* LiIrB in Fddd: DFT-r2SCAN density 9.49 g/cm^3, energy relative to competing phases -158 meV/atom, cohesive energy of the solid 5.54 eV atom⁻¹, density of states at the Fermi level 0.09 per eV per atom